kesterite CuAgZnSnS4 by r2SCAN+D3(BJ)-ATM => mixing enthalpy with respect to I-42m Cu2ZnSnS4 and I-42m Ag2ZnSnS4 6.014 meV atom⁻¹